Relaxed structures from a DFT study of interstitial Li at the Ga core of the 30° Shockley partial in GaP (F-43m)

They can include metastable forms and reference structures, such as a clean host or a free molecule. Learned potentials proposed many of the starting structures, and made any amorphous part.

The defect in the perfect supercell (Ga288LiP288, charge -1), relaxed in r2SCAN:
577
Lattice="20.0321 -18.8864 0 20.0321 18.8864 0 0 0 15.4207" pbc="T T T"
Ga 20.03 -9.445 -0.001
P 20.025 -7.085 0
P 26.699 -7.08 0.003
Ga 22.25 -6.297 0.003
Ga 28.93 -6.303 0.01
P 22.256 -3.936 0.001
Ga 24.484 -3.15 0.002
Ga 31.172 -3.14 0.001
P 24.485 -0.787 0
P 31.155 -0.776 0.003
Ga 26.712 0.004 0.002
P 26.709 2.367 0.001
Ga 15.589 3.132 -0.001
Ga 28.932 3.162 0.006
P 15.595 5.487 0.002
P 28.933 5.521 0.001
Ga 13.358 9.451 0.006
P 13.358 11.805 0.015
Ga 18.917 -15.741 1.924
P 18.919 -13.379 1.925
P 25.599 -13.377 1.924
Ga 14.467 -12.592 1.925
Ga 21.145 -12.592 1.925
P 14.466 -10.23 1.925
P 21.145 -10.231 1.925
P 27.826 -10.228 1.925
Ga 10.017 -9.44 1.924
Ga 16.692 -9.444 1.925
Ga 23.372 -9.443 1.926
P 10.017 -7.079 1.924
P 16.689 -7.084 1.925
P 23.366 -7.083 1.929
P 30.053 -7.08 1.932
Ga 12.242 -6.294 1.924
Ga 18.914 -6.297 1.926
Ga 25.595 -6.296 1.931
Ga 32.286 -6.301 1.935
P 5.568 -3.932 1.923
P 12.243 -3.934 1.924
P 18.919 -3.937 1.925
P 25.599 -3.934 1.928
P 32.273 -3.937 1.929
Ga 27.831 -3.152 1.923
Ga 34.5 -3.156 1.925
Ga 7.792 -3.145 1.923
Ga 14.469 -3.15 1.924
Ga 21.145 -3.15 1.927
P 1.113 -0.788 1.924
P 7.792 -0.785 1.924
P 14.47 -0.79 1.923
P 21.146 -0.789 1.925
P 27.823 -0.787 1.928
P 34.498 -0.79 1.925
Ga 3.338 0 1.924
Ga 10.018 0.001 1.924
Ga 16.7 -0.012 1.923
Ga 23.373 -0.001 1.926
Ga 30.049 0.003 1.931
Ga 36.722 -0.005 1.924
P 16.704 2.343 1.921
P 3.34 2.361 1.924
P 10.019 2.361 1.924
P 23.372 2.361 1.925
P 30.046 2.367 1.928
P 36.724 2.359 1.924
Ga 5.565 3.15 1.924
Ga 12.246 3.146 1.923
Ga 18.926 3.142 1.922
Ga 25.597 3.15 1.927
Ga 32.273 3.147 1.926
P 12.248 5.504 1.923
P 18.929 5.501 1.92
P 25.598 5.512 1.925
P 32.273 5.51 1.925
Ga 7.794 6.3 1.924
Ga 14.476 6.287 1.921
Ga 21.153 6.293 1.922
Ga 27.82 6.306 1.926
P 14.479 8.645 1.914
P 21.157 8.653 1.919
P 27.822 8.665 1.924
Ga 10.023 9.448 1.925
Ga 16.702 9.443 1.919
Ga 23.379 9.444 1.921
P 16.704 11.802 1.92
P 23.381 11.805 1.922
Ga 18.926 12.588 1.923
Ga 25.602 12.594 1.923
P 18.923 14.95 1.924
Ga 21.145 15.737 1.924
P 13.36 2.355 3.85
Ga 15.59 3.13 3.844
P 15.596 5.484 3.837
Ga 11.135 6.298 3.85
Ga 17.816 6.289 3.846
P 17.825 8.648 3.839
Ga 13.365 9.446 3.831
Ga 20.045 9.442 3.845
P 13.361 11.802 3.85
P 20.048 11.802 3.846
Ga 15.587 12.582 3.849
Ga 22.267 12.591 3.848
P 20.032 -16.527 3.852
Ga 22.257 -15.739 3.852
P 15.579 -13.379 3.852
P 22.259 -13.378 3.852
Ga 17.805 -12.593 3.852
Ga 24.485 -12.589 3.852
P 11.129 -10.227 3.852
P 17.805 -10.232 3.852
P 24.486 -10.229 3.853
Ga 13.354 -9.442 3.852
Ga 20.03 -9.445 3.852
Ga 26.715 -9.439 3.855
P 13.353 -7.082 3.852
P 20.026 -7.084 3.852
P 26.711 -7.079 3.857
Ga 8.905 -6.293 3.852
Ga 15.579 -6.296 3.853
Ga 22.252 -6.297 3.853
Ga 28.946 -6.296 3.86
P 8.905 -3.933 3.851
P 15.581 -3.936 3.852
P 22.259 -3.936 3.853
P 28.937 -3.935 3.855
P 35.614 -3.94 3.853
Ga 17.808 -3.152 3.853
Ga 31.169 -3.157 3.861
Ga 4.454 -3.146 3.851
Ga 11.13 -3.147 3.852
Ga 24.489 -3.149 3.855
P 4.453 -0.785 3.851
P 11.131 -0.787 3.851
P 17.81 -0.793 3.853
P 24.485 -0.787 3.854
P 31.159 -0.789 3.857
P 37.837 -0.79 3.853
Ga 6.678 0.002 3.851
Ga 13.358 -0.003 3.851
Ga 20.036 -0.003 3.853
Ga 26.713 -0.003 3.855
Ga 33.385 -0.006 3.856
P 6.68 2.362 3.852
P 20.036 2.357 3.852
P 26.71 2.361 3.853
P 33.386 2.359 3.853
Ga 22.262 3.146 3.853
Ga 35.611 3.144 3.852
Ga 8.906 3.151 3.851
Ga 28.933 3.157 3.852
P 8.907 5.51 3.852
P 22.262 5.507 3.851
P 28.933 5.518 3.851
Ga 24.486 6.298 3.852
Ga 31.161 6.298 3.852
P 11.136 8.656 3.853
P 24.487 8.659 3.852
Ga 26.711 9.449 3.852
P 26.713 11.809 3.852
P 22.263 14.952 3.85
Ga 17.804 15.733 3.852
Ga 20.029 18.884 3.852
P 14.512 8.606 5.715
Ga 18.916 -15.742 5.779
P 18.918 -13.38 5.779
P 25.599 -13.377 5.779
Ga 14.467 -12.59 5.779
Ga 21.143 -12.593 5.779
P 14.467 -10.229 5.779
P 21.142 -10.232 5.779
P 27.829 -10.228 5.782
Ga 10.017 -9.44 5.779
Ga 16.693 -9.444 5.779
Ga 23.368 -9.444 5.778
P 10.017 -7.08 5.779
P 16.691 -7.083 5.779
P 23.363 -7.084 5.778
P 30.066 -7.08 5.775
Ga 12.242 -6.294 5.78
Ga 18.917 -6.298 5.78
Ga 25.589 -6.297 5.782
Ga 32.315 -6.328 5.81
P 32.276 -3.953 5.778
P 5.566 -3.932 5.779
P 12.243 -3.934 5.779
P 18.92 -3.938 5.78
P 25.599 -3.935 5.782
Ga 21.147 -3.15 5.781
Ga 27.832 -3.155 5.791
Ga 34.496 -3.159 5.788
Ga 7.791 -3.146 5.779
Ga 14.469 -3.149 5.78
P 1.114 -0.787 5.779
P 7.792 -0.786 5.779
P 14.47 -0.789 5.779
P 21.148 -0.789 5.781
P 27.824 -0.789 5.782
P 34.498 -0.793 5.783
Ga 3.338 0 5.779
Ga 10.017 0.001 5.779
Ga 16.698 -0.005 5.78
Ga 23.375 -0.002 5.782
Ga 30.047 0.014 5.78
Ga 36.721 -0.006 5.782
P 3.34 2.361 5.779
P 10.018 2.36 5.778
P 16.699 2.354 5.778
P 23.374 2.36 5.78
P 30.045 2.374 5.775
P 36.724 2.358 5.78
Ga 5.566 3.149 5.779
Ga 12.245 3.145 5.777
Ga 18.924 3.145 5.779
Ga 25.599 3.149 5.78
Ga 32.274 3.149 5.78
P 12.247 5.502 5.775
P 18.925 5.504 5.777
P 25.598 5.511 5.779
P 32.274 5.511 5.779
Ga 7.794 6.299 5.781
Ga 14.483 6.26 5.761
Ga 21.149 6.295 5.778
Ga 27.822 6.302 5.779
P 21.15 8.655 5.778
P 27.823 8.662 5.779
Ga 16.718 9.445 5.761
Ga 23.373 9.444 5.779
Ga 10.026 9.452 5.786
P 16.715 11.802 5.768
P 23.377 11.805 5.778
Ga 18.929 12.587 5.77
Ga 25.599 12.594 5.779
P 18.926 14.95 5.776
Ga 21.146 15.737 5.777
Ga 13.434 9.477 7.578
P 20.031 -16.528 7.707
Ga 22.256 -15.741 7.706
P 15.58 -13.376 7.706
P 22.256 -13.38 7.706
Ga 17.806 -12.591 7.707
Ga 24.481 -12.593 7.705
P 11.13 -10.227 7.706
P 17.806 -10.23 7.707
P 24.478 -10.232 7.705
Ga 13.355 -9.442 7.707
Ga 20.032 -9.444 7.707
Ga 26.702 -9.437 7.7
P 13.355 -7.081 7.707
P 20.029 -7.084 7.707
P 26.7 -7.079 7.705
Ga 8.904 -6.293 7.707
Ga 15.581 -6.296 7.707
Ga 22.256 -6.298 7.708
Ga 28.936 -6.311 7.692
P 35.62 -3.954 7.702
P 8.905 -3.933 7.707
P 15.582 -3.935 7.707
P 22.259 -3.936 7.707
P 28.942 -3.94 7.717
Ga 17.809 -3.151 7.708
Ga 24.488 -3.152 7.71
Ga 4.451 -3.147 7.707
Ga 11.13 -3.146 7.707
Ga 31.169 -3.132 7.692
P 4.452 -0.786 7.707
P 11.131 -0.787 7.707
P 17.81 -0.791 7.707
P 24.488 -0.789 7.709
P 31.151 -0.769 7.7
P 37.837 -0.791 7.709
Ga 6.678 0.001 7.706
Ga 13.357 -0.001 7.707
Ga 20.037 -0.002 7.708
Ga 26.716 0.001 7.709
Ga 33.384 -0.004 7.712
P 6.68 2.361 7.707
P 13.358 2.359 7.706
P 20.036 2.358 7.707
P 26.711 2.364 7.707
P 33.387 2.362 7.707
Ga 15.586 3.143 7.706
Ga 22.262 3.147 7.707
Ga 35.611 3.148 7.707
Ga 8.907 3.152 7.705
Ga 28.936 3.157 7.705
P 8.911 5.512 7.707
P 15.588 5.5 7.703
P 22.261 5.508 7.706
P 28.935 5.517 7.705
Ga 11.143 6.306 7.704
Ga 17.811 6.296 7.703
Ga 24.486 6.296 7.707
Ga 31.162 6.298 7.707
P 11.166 8.665 7.703
P 17.809 8.654 7.703
P 24.486 8.658 7.706
Ga 20.033 9.443 7.704
Ga 26.71 9.447 7.707
P 13.357 11.811 7.722
P 20.04 11.803 7.702
P 26.712 11.807 7.707
Ga 15.55 12.558 7.684
Ga 22.261 12.591 7.705
P 22.259 14.952 7.707
Ga 17.8 15.729 7.702
Ga 20.027 18.883 7.706
Ga 18.922 -15.734 9.634
P 18.921 -13.374 9.634
P 25.582 -13.395 9.634
Ga 14.468 -12.589 9.634
Ga 21.146 -12.59 9.634
P 27.768 -10.27 9.639
P 14.468 -10.228 9.634
P 21.144 -10.23 9.635
Ga 29.966 -9.503 9.614
Ga 10.017 -9.441 9.634
Ga 16.694 -9.443 9.634
Ga 23.37 -9.442 9.636
P 10.018 -7.08 9.634
P 16.693 -7.082 9.634
P 23.367 -7.083 9.634
P 29.961 -7.148 9.62
Ga 12.243 -6.294 9.634
Ga 18.919 -6.297 9.635
Ga 25.595 -6.3 9.643
P 5.566 -3.933 9.634
P 12.243 -3.934 9.634
P 18.921 -3.937 9.635
P 25.596 -3.937 9.636
P 32.291 -3.817 9.609
Ga 21.149 -3.15 9.636
Ga 7.79 -3.146 9.634
Ga 14.47 -3.148 9.634
Ga 27.822 -3.145 9.645
Ga 34.514 -3.133 9.619
P 1.11 -0.791 9.634
P 7.791 -0.786 9.634
P 14.47 -0.788 9.634
P 21.149 -0.789 9.635
P 27.826 -0.782 9.635
P 34.513 -0.77 9.639
Ga 3.334 -0.005 9.634
Ga 10.017 0.002 9.634
Ga 16.698 -0.003 9.634
Ga 23.377 -0.003 9.636
Ga 30.05 0.016 9.636
Ga 36.727 0.012 9.636
P 3.333 2.353 9.634
P 10.018 2.361 9.634
P 16.698 2.356 9.633
P 23.375 2.359 9.635
P 30.046 2.375 9.632
P 36.732 2.372 9.634
Ga 5.557 3.136 9.634
Ga 12.245 3.148 9.633
Ga 18.923 3.147 9.633
Ga 25.601 3.148 9.635
Ga 32.275 3.151 9.634
P 12.246 5.507 9.633
P 18.922 5.507 9.632
P 25.599 5.51 9.634
P 32.275 5.514 9.634
Ga 7.774 6.267 9.636
Ga 14.468 6.303 9.622
Ga 21.147 6.296 9.633
Ga 27.823 6.3 9.634
P 14.459 8.662 9.601
P 21.148 8.656 9.632
P 27.823 8.661 9.634
Ga 16.688 9.45 9.63
Ga 23.372 9.444 9.633
Li 12.271 10.859 9.58
P 16.7 11.805 9.615
P 23.374 11.805 9.633
Ga 18.918 12.588 9.627
Ga 25.597 12.593 9.634
P 18.917 14.949 9.633
Ga 21.139 15.735 9.634
Ga 31.621 -5.766 10.765
Ga 15.599 12.575 11.55
P 20.03 -16.529 11.562
Ga 22.255 -15.742 11.563
P 15.583 -13.371 11.563
P 22.254 -13.382 11.563
Ga 17.808 -12.588 11.562
Ga 24.479 -12.595 11.564
P 11.13 -10.227 11.562
P 17.807 -10.228 11.562
P 24.475 -10.235 11.565
Ga 13.356 -9.442 11.562
Ga 20.033 -9.443 11.563
Ga 26.694 -9.434 11.575
P 13.355 -7.081 11.562
P 20.03 -7.083 11.563
P 26.685 -7.079 11.581
Ga 8.904 -6.293 11.562
Ga 15.581 -6.296 11.562
Ga 22.257 -6.297 11.564
Ga 28.94 -6.288 11.581
P 8.905 -3.933 11.562
P 15.582 -3.935 11.562
P 22.26 -3.936 11.564
P 28.932 -3.914 11.569
P 35.604 -3.942 11.561
Ga 17.809 -3.151 11.562
Ga 24.489 -3.152 11.565
Ga 4.45 -3.148 11.562
Ga 11.13 -3.146 11.562
Ga 31.164 -3.082 11.561
P 4.452 -0.787 11.562
P 11.131 -0.786 11.562
P 17.81 -0.791 11.561
P 24.489 -0.789 11.564
P 37.837 -0.791 11.562
P 31.15 -0.719 11.584
Ga 6.677 0 11.562
Ga 13.357 0 11.561
Ga 20.037 -0.002 11.562
Ga 26.717 0 11.565
Ga 33.388 0.014 11.563
P 6.678 2.36 11.562
P 13.358 2.36 11.561
P 20.036 2.358 11.561
P 26.712 2.363 11.563
P 33.392 2.374 11.563
Ga 8.906 3.148 11.563
Ga 15.584 3.149 11.558
Ga 22.263 3.146 11.562
Ga 28.936 3.155 11.563
Ga 35.615 3.155 11.562
P 8.906 5.507 11.563
P 15.582 5.508 11.554
P 22.261 5.507 11.56
P 28.935 5.516 11.562
Ga 11.133 6.301 11.558
Ga 17.808 6.296 11.559
Ga 24.486 6.296 11.561
Ga 31.162 6.298 11.562
P 11.134 8.664 11.555
P 17.807 8.655 11.556
P 24.486 8.658 11.56
Ga 13.416 9.385 11.619
Ga 20.032 9.445 11.558
Ga 26.711 9.446 11.561
P 13.414 11.74 11.623
P 20.034 11.805 11.559
P 26.712 11.807 11.561
Ga 22.257 12.59 11.561
P 22.258 14.951 11.561
Ga 17.794 15.73 11.561
Ga 20.027 18.882 11.562
Ga 18.918 -15.74 13.49
P 18.918 -13.379 13.49
P 25.596 -13.38 13.49
Ga 14.469 -12.588 13.49
Ga 21.143 -12.593 13.491
P 14.468 -10.227 13.49
P 21.141 -10.232 13.492
P 27.821 -10.233 13.489
Ga 10.018 -9.441 13.489
Ga 16.694 -9.443 13.49
Ga 23.366 -9.444 13.493
Ga 30.046 -9.44 13.498
P 10.018 -7.08 13.489
P 16.693 -7.082 13.49
P 23.356 -7.084 13.498
P 30.035 -7.092 13.514
Ga 12.243 -6.294 13.489
Ga 18.919 -6.298 13.49
Ga 25.578 -6.298 13.498
Ga 32.26 -6.289 13.492
P 5.566 -3.933 13.489
P 12.243 -3.934 13.489
P 18.921 -3.938 13.49
P 25.591 -3.936 13.498
P 32.273 -3.914 13.496
Ga 21.148 -3.151 13.491
Ga 7.791 -3.147 13.489
Ga 14.47 -3.148 13.489
Ga 27.816 -3.139 13.487
Ga 34.495 -3.147 13.496
P 1.113 -0.788 13.49
P 7.791 -0.787 13.49
P 14.47 -0.788 13.489
P 21.149 -0.789 13.489
P 27.823 -0.776 13.499
P 34.5 -0.783 13.488
Ga 3.337 -0.001 13.49
Ga 10.017 0 13.49
Ga 16.697 -0.003 13.487
Ga 23.377 -0.003 13.491
Ga 30.042 0.034 13.506
Ga 36.723 -0.001 13.488
P 3.338 2.359 13.49
P 10.018 2.359 13.49
P 16.698 2.357 13.485
P 23.375 2.359 13.489
P 30.043 2.389 13.501
P 36.726 2.362 13.49
Ga 5.564 3.147 13.49
Ga 12.243 3.147 13.488
Ga 18.924 3.145 13.488
Ga 25.601 3.149 13.49
Ga 32.275 3.154 13.491
P 12.244 5.506 13.488
P 18.924 5.505 13.485
P 25.599 5.51 13.489
P 32.275 5.515 13.491
Ga 7.789 6.296 13.489
Ga 14.479 6.265 13.501
Ga 21.148 6.295 13.487
Ga 27.823 6.3 13.49
P 14.497 8.615 13.53
P 21.149 8.655 13.485
P 27.824 8.661 13.489
Ga 16.709 9.447 13.489
Ga 23.373 9.444 13.487
P 16.706 11.806 13.492
P 23.374 11.805 13.487
Ga 18.925 12.589 13.494
Ga 25.598 12.593 13.488
P 18.92 14.95 13.488
Ga 21.142 15.737 13.488
P 20.032 -16.527 15.417
Ga 22.257 -15.74 15.418
P 15.58 -13.378 15.418
P 22.258 -13.379 15.418
Ga 17.805 -12.592 15.418
Ga 24.484 -12.59 15.418
P 11.129 -10.226 15.418
P 17.805 -10.231 15.418
P 24.484 -10.23 15.419
Ga 13.355 -9.441 15.418
Ga 26.712 -9.439 15.418
P 13.354 -7.081 15.417
Ga 8.905 -6.293 15.416
Ga 15.58 -6.296 15.417
P 8.905 -3.933 15.417
P 15.582 -3.936 15.417
P 28.939 -3.934 15.414
P 35.616 -3.939 15.418
Ga 17.809 -3.152 15.416
Ga 4.452 -3.146 15.416
Ga 11.13 -3.147 15.417
P 4.453 -0.786 15.417
P 11.131 -0.787 15.417
P 17.811 -0.793 15.414
P 37.837 -0.789 15.417
Ga 6.678 0.001 15.417
Ga 13.357 -0.002 15.416
Ga 20.037 -0.004 15.416
Ga 33.385 -0.002 15.417
P 6.679 2.361 15.417
P 13.358 2.357 15.416
P 20.037 2.357 15.414
P 33.386 2.362 15.419
Ga 22.263 3.146 15.416
Ga 35.611 3.146 15.418
Ga 8.905 3.15 15.418
P 8.906 5.51 15.417
P 22.263 5.507 15.414
Ga 11.135 6.296 15.418
Ga 17.815 6.291 15.415
Ga 24.487 6.296 15.416
Ga 31.161 6.299 15.419
P 11.135 8.652 15.418
P 17.818 8.651 15.415
P 24.488 8.657 15.414
Ga 20.041 9.442 15.416
Ga 26.711 9.448 15.415
P 20.044 11.802 15.418
P 26.713 11.808 15.415
Ga 15.581 12.585 15.419
Ga 22.265 12.591 15.417
P 22.26 14.952 15.416
Ga 17.805 15.733 15.417
Ga 20.029 18.884 15.417
